First-principles data

W3Ta (Pm-3n, no. 223) by PET-OMAD-S (machine-learned potential) => E_f 0.11 eV atom⁻¹
CsScC2S6 (R-3, no. 148) by PBEsol => E_f -0.47 eV atom⁻¹